Calculated properties

[HSE06] dangling orbital on nitrogen bridging two Si atoms close to where nitrided SiO₂ meets the (001) face of silicon, 2.0 Å deep in a-SiO₂, measured from interface 2 (remark: one site in one model; one charge is only metastable; this method missed its lab check): transition level above valence band of Si (0/-1) = -0.24 eV
[r2SCAN] m-hafnium dioxide, substitutional arsenic impurity at the oxygen site (As_{O}), O site (3 × Hf, 2.04–2.14 Å), q = -1: Bader charge of Hf (mean over 2 atoms 2.4 Å from the defect's centre) = 2.44 e, Bader charge of Hf (one atom 2.6 Å from the defect's centre) = 2.50 e, Bader charge of O (one atom 2.7 Å from the defect's centre) = -1.30 e, Bader charge of O (mean over 2 atoms 2.8 Å from the defect's centre, the lower in value of 2 sorts there) = -1.36 e, Bader charge of O (one atom 2.8 Å from the defect's centre, the higher in value of 2 sorts there) = -1.30 e, Bader charge of Hf (one atom 2.8 Å from the defect's centre) = 2.59 e
[ωB97M-V//ωB97X-D3(BJ)] unimolecular decomposition SiH₂(CO)⁻ → CO + SiH₂⁻ in vacuum (remark: not checked against measurements): dissociation energy at 0 K = 0.47 eV
[r2SCAN-D4//ωB97X-D3(BJ)] gas-phase dissociative electron attachment e⁻ + SnCl2(NEt2) → SnCl(NEt2) + Cl⁻ (remark: not checked against measurements): thermochemical threshold energy at 0 K = -1.10 eV
[optB86b-vdW on r2SCAN geometries] titanium diboride (TiB₂) (space group P6/mmm), vacancy-mediated aluminum diffusion, substitutional on the Ti site, paired with V_Ti (remark: the same calculation in r2SCAN missed its lab check; may not be converged with the cell's size): activation energy of diffusion at a fixed vacancy concentration = 5.48 eV
[transition-state theory on PBEsol] Rh adatom on Ir(110) (remark: the same calculation in r2SCAN+rVV10 missed its lab check on barriers; the prefactor is assumed, and may be tenfold off): rate per path of exchange with a surface atom (25 °C) = 8.9e-11 s⁻¹, rate per path of exchange with a surface atom (100 °C) = 2.5e-06 s⁻¹, rate per path of exchange with a surface atom (250 °C) = 0.30 s⁻¹, rate per path of exchange with a surface atom (400 °C) = 190 s⁻¹
[r2SCAN+rVV10] Cu monomer on Ru(0001) with a quarter of the first-layer atoms replaced by Cr (remark: not checked against measurements; the added element's arrangement is assumed): hopping diffusion barrier in the easiest direction = 0.295 eV
[scalar-relativistic CCSD(T)] isolated neutral Ar–Hg diatomic system, lowest state found, E(AB) − E(A) − E(B) (remark: not checked against measurements): interaction energy (0.45 Å apart) = 2773.4 eV, interaction energy (0.5 Å apart) = 2018.9 eV, interaction energy (0.6 Å apart) = 1145.1 eV, interaction energy (0.7 Å apart) = 679.4 eV, interaction energy (0.8 Å apart) = 409.5 eV, interaction energy (0.9 Å apart) = 254.3 eV
[CCSD(T)//PBE0-D3(BJ)] gas-phase reaction Ti(CH3)Cl3 → TiCl3 + CH3: reaction enthalpy at 298 K = 226.5 kJ/mol
[HSE06] an O vacancy with added F near the interface of amorphous Al2O3 on amorphous In3GaZn2O8, 0.6 Å into the amorphous In3GaZn2O8 from interface 2 (remark: one site in one model): net spin moment (charge state +1) = 0.00 μB, length of the F atom's shortest bond, to Al (charge state +1) = 1.728 Å, intrinsic atomic orbital (IAO) charge of the F atom (charge state +1) = -0.51 e
[HISS] 4H-SiC (space group P63mc), Be on Si's site, on the hexagonal site of Si, net spin 1 μB at charge -1 and 0 μB at charge -2 (remark: from an extrapolated curve; such barriers missed their lab check, and real ones can be far lower): classical capture barrier from the configuration-coordinate curves (hole capture at charge -2) = 0.37 eV
[ωB97M-V/SMD//B3LYP-D4] Si nitride Si-N scission by HCl (Si(NH₂)₂(OH)-NHSiH₃ cluster, aqueous phase), 3 more waters included explicitly, 1 mol dm⁻³ etchant with its components already associated, proceeds associatively (remark: this method missed its lab check; the change with temperature is unreliable; probably overstates the barrier, as another protonated group would leave first; ωB97M-V's Si-N barriers are far below those from measured etch rates): Gibbs energy barrier at 80 °C (largest rise from the reactants or any minimum reached first) = 104.6 kJ/mol, log10 of the Eyring rate per bond in s⁻¹ (80 °C, 1 mol/L of preassociated etchant) = -2.6
[HSE06 on r2SCAN geometries] amorphous InGaZnO₄, O atom (bonded to 1 In, 1 Ga and 1 Zn; 3.98 Å from the defect) at interstitial H (charge -1; as H on metal; nearest metals Zn at 1.7 Å, Zn at 1.7 Å, Ga at 2.2 Å, In at 2.8 Å and In at 3.0 Å) (remark: such values missed their lab check; a learned potential made the glass; usually not the lowest form at this charge): quadrupole coupling C_Q of ¹⁷O = 4.95 MHz
[one-shot HSE06 on r2SCAN+rVV10 orbitals and geometries] unsupported w-GaN(0001) film (P6_3mc, 4 cation layers), 2×2 slab, positive and negative faces covered with OH⁻ and H⁺, respectively, at 3 per 35 Å² each (remark: not checked against measurements; sensitive to the arrangement of H; the k-mesh can miss a band edge): ionisation energy (polarization's positive face) = 5.69 eV, ionisation energy (polarization's negative face) = 5.00 eV, electron affinity (polarization's positive face) = 2.54 eV, electron affinity (polarization's negative face) = 1.85 eV, calculated band gap (counting any surface states) = 3.1 eV
[r2SCAN+rVV10] HF adsorbed on AlN(0001), with three F for every four top Al atoms, coverage 1.00 per nm², intact (remark: partly dissociated, with a bond stretched by over 18%; the slab has an unscreened polarization field; a bond of the surface opens): net Bader charge on the adsorbate = -0.08 e, vacuum level shift on adsorption = 0.59 eV
[r2SCAN+rVV10] 5-layer stack of InSe in AbbA CaaC AbbA CaaC AbbA stacking, atomic planes listed from the bottom, A/B/C for anions and a/b/c for cations (remark: not checked against measurements): mean electrostatic potential at layer 5's atoms minus layer 4's (from the bottom) = -16.2 mV, electron transfer upward from layer 4 to layer 5 = 0.45 ×10¹² cm⁻²
[r2SCAN ΔSCF on r2SCAN+rVV10 geometries] dried amorphous SiO2, with strained, exposed Si and 1.4 free OH per nm², O atom (bonded to Ru, and to Si of the surface) of intact adsorbed RuO4, coverage 0.69 per nm² (remark: its lab check passed, but had no case like this; one small patch, and a learned potential made the glass; the surface is metastable, as it has a lower form; less sure, as electrons probably drifted into a level that the hole pulls down): core-level O 1s binding energy (from the vacuum level of the adsorbate-free surface, calibrated to one measured line) = 538.53 eV, core-level O 1s binding-energy shift (relative to the substrate's own line) = 0.36 eV, final-state (screening) part of the O 1s shift (relative to the substrate's own line) = -1.71 eV
[B2GP-PLYP-D3(BJ)//ωB97X-D3(BJ)] the gas-phase dissociative ionization e⁻ + SnCl2(thf) → SnCl2⁺ + THF + 2 e⁻, thf: tetrahydrofuran (remark: not checked against measurements): thermochemical threshold energy at 0 K = 10.90 eV
[HSE06 on r2SCAN geometries] Li atom inserted into amorphous Zr₂Al₂O₇, charge: 0, configurational average over supercells (remark: not checked against measurements; a learned potential made the glass; a lower path may be missing; charge or spin leaves the guest in some cells): barrier to migrate 10 Å from its lowest site = 1.87 eV
[ωB97M-V//PBE0-D3(BJ)] gaseous Cu(hfac)2(thf), hfac: hexafluoroacetylacetonato, thf: tetrahydrofuran: ground-state spin multiplicity = 2
[ωB97M-V//ωB97X-D3(BJ)] gas-phase dissociation Ru(CO)3(py) → Ru(CO)3 + pyridine, py: pyridine (remark: not checked against measurements): bond dissociation energy at 0 K = 1.53 eV
[RPBE on r2SCAN+rVV10 geometries] single Rh adatom on free-standing pristine monolayer h-BN under 6% biaxial tensile strain (remark: not checked against measurements): barrier to pass through the sheet from where it lands = 3.96 eV
[rev-vdW-DF2] Si(100)-(2×1):H,OH (one of each per dimer, OH at the same end of every dimer in a row), band of the antisymmetric C-H stretch of CH3 bonded to Si (6 modes per cell) at the reacting site after the step O-H* + SiMe3(NMe2) → O-SiMe3* + HNMe2, in-plane cell area of 1.2 nm² (remark: the product may have lower forms): harmonic wavenumber (intensity-weighted mean) = 3005 cm-1
[PBEsol on HSE06 geometries] gallium(III) arsenide (GaAs), missing arsenic atom (v_{As}), charge 0, spin 1/2, about Cs symmetry, nucleus: As with 4 Ga at 2.44 to 2.51 Å, 5.99 Å from the atom with the most spin, mean of 2 alike (remark: this charge is never the stable one): quadrupole coupling eQVzz/h of ⁷⁵As = -22.7 MHz, net spin on the atom (in its Voronoi cell) = 0.024 electrons
[harmonic transition-state theory on r2SCAN+rVV10//rev-vdW-DF2] conversion of surface-bound cyclo[C(CHCH₃)CHCHCHCH] to cyclo[C(CHCH₂)CHCHCHCH] by O adatoms, with OH* as co-product, on Mo(110) (remark: the same calculation in rev-vdW-DF2 missed its lab check on barriers): log10 of the forward rate constant in s⁻¹ (200 °C, per site at unit coverages) = 1.8, log10 of the forward rate constant in s⁻¹ (300 °C, per site at unit coverages) = 3.7, log10 of the forward rate constant in s⁻¹ (400 °C, per site at unit coverages) = 5.1, log10 of the backward rate constant in s⁻¹ (300 °C, per site at unit coverages) = 6.7
[r2SCAN+rVV10//rev-vdW-DF2] *CH₃OH → *CH₂OH + *H on the Co/Si-terminated CoSi(100) facet (remark: the same calculation in rev-vdW-DF2 missed its lab check; the slab's lower magnetic state isn't used): activation barrier from the adsorbed reactant = 1.05 eV, energy of the transition state relative to the gas-phase reactant = 0.05 eV
[ωB97M-V//ωB97X-D3(BJ)] the gas-phase dissociation TaCl4(NC4H8) → TaCl4 + NC4H8, ligand: pyrrolidino (remark: not checked against measurements): bond dissociation energy at 0 K = 3.24 eV
[DD-PBE0 on HSE06 geometries] zinc(II) oxide (ZnO), missing zinc atom complexed with a missing oxygen atom (v_{Zn}–v_{O}), charge +2, spin 1, about Cs symmetry, nucleus: O with 4 Zn at 1.95 to 1.98 Å, 3.04 Å from the atom with the most spin, mean of 2 alike, the higher in isotropic coupling's size of 2 such: isotropic ¹⁷O hyperfine coupling a = -1.72 MHz, axial ¹⁷O hyperfine coupling b (A∥ = a + 2b) = -3.02 MHz, quadrupole coupling eQVzz/h of ¹⁷O = -0.64 MHz, net spin on the atom (in its Voronoi cell) = 0.032 electrons
[LAK on r2SCAN geometries] amorphous Ga-Zn-O with Ga:Zn = 2:1, O atom (neighbours Ga at 1.84 Å (which has 5 O), Ga at 1.84 Å (3 O), Zn at 2.00 Å (4 O); 2.93 Å from the defect) at an O vacancy (charge +1; the missing O was bonded to 2 Ga and 1 Zn; nearest metals Ga at 1.4 Å, Ga at 1.8 Å, Zn at 2.6 Å, Ga at 3.5 Å and Zn at 3.6 Å) (remark: a learned potential made the glass; this form is never the stable one in HSE06): net s spin on the atom (in its PAW sphere) = 0.007 electrons, net p spin on the atom (in its PAW sphere) = 0.052 electrons
[rev-vdW-DF2] (111)-oriented Ge with H surface termination, band of the rock of AsH2 bonded to Ge (one mode per cell) at the reacting site after the step AsH3(g) + H* → AsH2* + H2(g) (at a surface Ge atom), in-plane cell area of 1.2 nm² (remark: not checked against measurements; the product may have lower forms): infrared intensity (per cell, field normal to the surface) = 0.0 km/mol
[r2SCAN] interstitial carbon near the interfaces of SiO₂ on the polar basal faces of 4H-SiC, 3.3 Å into the amorphous SiO2 from interface 1, the Si face, (0001), of 4H-SiC against SiO2, bonded to 1 O + 1 Si at charge +2, bonded to 1 O + 2 Si at charge -2, Fermi level at the VBM of 4H-SiC, against graphite (remark: one site in one model; includes a wider rearrangement of the stack; not checked against measurements): formation energy (charge +2) = 4.65 eV, formation energy (charge 0) = 4.67 eV, formation energy (charge -1) = 6.81 eV
[HSE06 on r2SCAN geometries] amorphous Ga-Zn-O with Ga:Zn = 1:5, Zn atom (neighbours O at 1.88, 1.92, 1.99 and 2.20 Å; nearest metal Zn at 2.62 Å; 4.67 Å from the defect) at an O vacancy (charge +1; the missing O was bonded to 5 Zn; nearest metals Zn at 2.2 Å, Zn at 2.2 Å, Zn at 2.3 Å, Zn at 2.4 Å and Zn at 2.7 Å) (remark: a learned potential made the glass; it may ionize in a larger cell; this form is never the stable one in HSE06): net s spin on the atom (in its PAW sphere) = 0.003 electrons, net p spin on the atom (in its PAW sphere) = 0.003 electrons, net d spin on the atom (in its PAW sphere) = 0.002 electrons